DFT results

Within r²SCAN, gadolinium zirconate pyrochlore is found to have a maximal altermagnetic spin-splitting energy of 0.16 eV, an average AM spin splitting of 0.024 eV and an altermagnetic (AM) stabilisation energy ΔE = min(E_non-AM) − min(EAM) of -0.1 meV per magnetic atom. CoOF (space group Pmn21) was studied in r2SCAN+U, where its maximal altermagnetic spin-splitting energy equals 0.28 eV, its average AM spin splitting equals 0.066 eV and its altermagnetic (AM) stabilisation energy ΔE = min(E_non-AM) − min(EAM) equals 17.5 meV per magnetic atom. yttrium orthoferrite (YFeO3) (space group R-3c, no. 167) was studied in r²SCAN, where its maximal altermagnetic spin-splitting energy equals 0.08 eV, its average AM spin splitting equals 0.017 eV and its altermagnetic (AM) stabilisation energy ΔE = min(E_non-AM) − min(EAM) equals 85.8 meV per magnetic atom. Os2Y2Sr3BaO12 (space group Pn-3, no. 201) was studied in r²SCAN, where its maximal altermagnetic spin-splitting energy equals 0.04 eV, its average AM spin splitting equals 0.007 eV and its altermagnetic (AM) stabilisation energy ΔE = min(E_non-AM) − min(EAM) equals 11.2 meV per magnetic atom.